rev-vdW-DF2 gives Sn2CdPbSb4 (No. 82) (-0.8% biaxial strain in the (001) plane) a density of states N(E) averaged over approximately E_F ± 0.2 eV of 0.420 states/eV per atom.